First-principles data

Crystal & Symmetry & System & Theory & Remark & Overall reaction energy, normalised to the number of atoms removed [eV] \\
\hline
α-AlF3(01-12) at its fivefold site & - & reaction Al* + 3 F* + 3 Hacnac(g) → Al vacancy + Al(acnac)3(g) + 3 HF(g) (acnac = 4-iminopent-2-en-2-olate) at a top Al atom (originally bonded to 5 F), 1.92 nm² cell & RPBE//r²SCAN+rVV10 & r2SCAN+rVV10 missed its lab check on which materials etch & 3.80 \\
bulk CuBr crystal & F-43m & etch reaction CuBr(s) + PMe3(g) → CuBr(PMe3)(g) & r²SCAN+rVV10 & - & 0.01 \\
bulk CuCl2 crystal & C2/m & etch reaction CuCl2(s) + 2 CNCH3(g) → CuCl2(CNCH3)2(g) & r²SCAN+rVV10 & - & -0.21 \\
fluorinated (111)-oriented slab of bixbyite In2O3 with 3.4 × 10¹⁴ fluorine atoms per cm² & - & reaction In* + 3 F* + H2O(g) → In vacancy + InF2(OH)(g) + HF(g) at a top In atom (originally bonded to 3 O and 3 F), cell area 1.78 nm² & r²SCAN+rVV10 & this method missed its lab check on which materials etch & 6.89 \\
fluorinated (111)-oriented slab of bixbyite Y2O3 with 3.1 × 10¹⁴ fluorine atoms per cm² & - & reaction Y* + 3 F* + 2 Si(CH3)3(OCH3)(g) → Y vacancy + YF(OCH3)2(g) + 2 SiF(CH3)3(g) at a top Y atom (originally bonded to 3 O and 3 F), cell area 1.94 nm² & r²SCAN+rVV10 & this method missed its lab check on which materials etch & 8.80 \\
bare MgO(100) surface & - & reaction Mg* + 2 HCl(g) + 2 NMe3(g) → Mg vacancy holding 2 H + MgCl2(NMe3)2(g) at a top Mg atom (originally bonded to 5 O), cell area 1.41 nm² & RPBE//r²SCAN+rVV10 & not checked against measurements & -0.84 \\
bulk LaCl3 crystal & P63/m & etch reaction LaCl3(s) + 3 CH3COOH(g) → La(CH3COO)3(g) + 3 HCl(g) & HSE06-D3(BJ)//r²SCAN+rVV10 & only r2SCAN+rVV10 has a lab check's verdict & 3.34 \\
CrF3(01-12) (5-fold-coordinated site) & - & reaction Cr* + 3 F* + 2 HNMe2(g) → Cr vacancy + CrF(NMe2)2(g) + 2 HF(g) at a top Cr atom (originally bonded to 5 F), cell area 1.27 nm² & rev-vdW-DF2//r²SCAN+rVV10 & r2SCAN+rVV10 missed its lab check on which materials etch; includes a rearrangement of the surface; its electronic state is in doubt & 5.55 \\
MgCl2(10-14) & - & reaction Mg* + 2 Cl* + Hdmae(g) → Mg vacancy + MgCl(dmae)(g) + HCl(g) (dmae = 2-dimethylaminoethoxide) at a top Mg atom (originally bonded to 5 Cl), 1.56 nm² cell & HSE06-D3(BJ)//r²SCAN+rVV10 & r2SCAN+rVV10 missed its lab check on which materials etch & 3.49 \\
bulk ZnCl2 crystal & Pna21 & etch reaction ZnCl2(s) + 2 H(Me2amd)(g) → Zn(Me2amd)2(g) + 2 HCl(g) (Me2amd = N,N'-dimethylacetamidinate) & RPBE//r²SCAN+rVV10 & only r2SCAN+rVV10 has a lab check's verdict & 1.99 \\
bulk SnF4 crystal & I4/mmm & etch reaction SnF4(s) + CH3COOH(g) → SnF3(CH3COO)(g) + HF(g) & rev-vdW-DF2//r²SCAN+rVV10 & only r2SCAN+rVV10 has a lab check's verdict & 1.17 \\
amorphous ZrF4 & - & reaction Zr* + 4 F* + C2H6(g) → Zr vacancy + ZrF3(C2H5)(g) + HF(g) at a top Zr atom (originally bonded to 6 F), 1.39 nm² cell & r²SCAN+rVV10 & this method missed its lab check on which materials etch; one site of one small amorphous model & 5.41 \\
bulk BaF2 crystal & Fm-3m & etch reaction BaF2(s) + 2 HCl(g) → BaCl2(g) + 2 HF(g) & rev-vdW-DF2//r²SCAN+rVV10 & only r2SCAN+rVV10 has a lab check's verdict & 3.38 \\
hexacoordinate site on the (01-12) face of GaF3 & - & reaction Ga* + 3 F* + 3 Hhfac(g) → Ga vacancy + Ga(hfac)3(g) + 3 HF(g) at a top Ga atom (originally bonded to 6 F), cell area 2.01 nm² & RPBE//r²SCAN+rVV10 & r2SCAN+rVV10 missed its lab check on which materials etch & 1.69 \\
(110) ZnF2 & - & reaction Zn* + 2 F* + CF3COOH(g) → Zn vacancy + ZnF(CF3COO)(g) + HF(g) at a top Zn atom (originally bonded to 5 F), cell area 1.65 nm² & HSE06-D3(BJ)//r²SCAN+rVV10 & r2SCAN+rVV10 missed its lab check on which materials etch & 3.45 \\
(111) CaF2 & - & reaction Ca* + 2 F* + 2 HCOOH(g) → Ca vacancy + Ca(HCOO)2(g) + 2 HF(g) at a top Ca atom (originally bonded to 7 F), cell area 1.52 nm² & rev-vdW-DF2//r²SCAN+rVV10 & r2SCAN+rVV10 missed its lab check on which materials etch & 5.22 \\
fluorinated (-111) surface of monoclinic ZrO2 with 18.0 F atoms per nm² & - & reaction Zr* + 4 F* + 3 Ga(NMe2)3(g) → Zr vacancy + ZrF(NMe2)3(g) + 3 GaF(NMe2)2(g) at a top Zr atom (originally bonded to 6 F; already out on the surface, 6.4 Å from its lattice site), rebuilt surface, 1.33 nm² simulation cell & ωB97M-V//r²SCAN+rVV10 & r2SCAN+rVV10 missed its lab check on which materials etch; the last uptake includes an O atom's return to its site; the surface has many rebuilt forms, and lower ones may exist; the surface is metastable, as it has a lower form & 4.02 \\
bulk NiO & Fm-3m & etch reaction NiO(s) + 2 HCl(g) + pyridine(g) → NiCl2(py)(g) + H2O(g) (py = pyridine) & r²SCAN+rVV10 & - & -0.37 \\
bulk MnCl2 crystal & R-3m & etch reaction MnCl2(s) + 2 NH3(g) → Mn(NH2)2(g) + 2 HCl(g) & HSE06-D3(BJ)//r²SCAN+rVV10 & only r2SCAN+rVV10 has a lab check's verdict & 5.20 \\
bulk PdCl2 crystal & Pnnm & etch reaction PdCl2(s) + 2 H(Me2amd)(g) → Pd(Me2amd)2(g) + 2 HCl(g) (Me2amd = N,N'-dimethylacetamidinate) & rev-vdW-DF2//r²SCAN+rVV10 & only r2SCAN+rVV10 has a lab check's verdict & 1.80 \\
bulk NiF2 crystal & P42/mnm & etch reaction NiF2(s) + 2 H(Me2amd)(g) → Ni(Me2amd)2(g) + 2 HF(g) (Me2amd = N,N'-dimethylacetamidinate) & rev-vdW-DF2//r²SCAN+rVV10 & only r2SCAN+rVV10 has a lab check's verdict & 1.25 \\
InF3(01-12) & - & reaction In* + 3 F* + 2 CF3COOH(g) → In vacancy + InF(CF3COO)2(g) + 2 HF(g) at a top In atom (originally bonded to 6 F), 1.17 nm² cell & rev-vdW-DF2//r²SCAN+rVV10 & r2SCAN+rVV10 missed its lab check on which materials etch & 3.47 \\
(10-14) CoCl2 & - & reaction Co* + 2 Cl* + 2 HNMe2(g) → Co vacancy + Co(NMe2)2(g) + 2 HCl(g) at a top Co atom (originally bonded to 5 Cl), cell area 1.49 nm² & RPBE//r²SCAN+rVV10 & r2SCAN+rVV10 missed its lab check on which materials etch; its electronic state is in doubt & 2.80 \\
bulk LiF & Fm-3m & etch reaction LiF(s) + DME(g) → LiF(DME)(g) (DME = 1,2-dimethoxyethane) & ωB97M-V//r²SCAN+rVV10 & only r2SCAN+rVV10 has a lab check's verdict & 1.71 \\
bulk GeO2 crystal & P42/mnm & etch reaction GeO2(s) + 4 Hacac(g) → Ge(acac)4(g) + 2 H2O(g) & HSE06-D3(BJ)//r²SCAN+rVV10 & only r2SCAN+rVV10 has a lab check's verdict & 1.49 \\
fluorinated anatase TiO2(101), with 10.3 F per nm² & - & reaction Ti* + 4 F* + Ga(NMe2)3(g) → Ti vacancy + TiF3(NMe2)(g) + GaF(NMe2)2(g) at a top Ti atom (originally bonded to 4 O and 2 F), 1.16 nm² cell & rev-vdW-DF2//r²SCAN+rVV10 & r2SCAN+rVV10 missed its lab check on which materials etch & 2.94 \\
bulk La2O3 crystal & P-3m1 & etch reaction 1/2 La2O3(s) + 3 CH3COOH(g) → La(CH3COO)3(g) + 1.5 H2O(g) & rev-vdW-DF2//r²SCAN+rVV10 & only r2SCAN+rVV10 has a lab check's verdict & 0.05 \\
bulk Ni & Fm-3m & etch reaction Ni(s) + 2 CH3COOH(g) → Ni(CH3COO)2(g) + H2(g) & r²SCAN+rVV10 & a structure isn't fully relaxed; another spin state is close in energy & 1.25 \\
(110) MgF2 & - & reaction Mg* + 2 F* + 2 NH3(g) → Mg vacancy + Mg(NH2)2(g) + 2 HF(g) at a top Mg atom (originally bonded to 5 F), cell area 1.58 nm² & RPBE//r²SCAN+rVV10 & r2SCAN+rVV10 missed its lab check on which materials etch & 7.00 \\
bare Cu2O(111) surface & - & reaction Cu* + HCl(g) + 2 pyridine(g) → Cu vacancy holding 1 H + CuCl(py)2(g) (py = pyridine) at a top Cu atom (originally bonded to 1 O), cell area 1.24 nm² & RPBE//r²SCAN+rVV10 & not checked against measurements; its electronic state is in doubt & -1.02 \\
(110) CuCl & - & reaction Cu* + Cl* + TMEDA(g) → Cu vacancy + CuCl(TMEDA)(g) (TMEDA = tetramethylethylenediamine) at a top Cu atom (originally bonded to 3 Cl), cell area 1.60 nm² & RPBE//r²SCAN+rVV10 & not checked against measurements; the whole slab distorted, so it may not be the real surface & 0.05 \\
bare (110) surface of rutile SnO2 & - & reaction Sn* + 4 iPrOH(g) → Sn vacancy holding 4 H + Sn(OiPr)4(g) at a top Sn atom (originally bonded to 5 O), cell area 1.29 nm² & RPBE//r²SCAN+rVV10 & r2SCAN+rVV10 missed its lab check on which materials etch; sensitive to the slab's thickness & 0.00 \\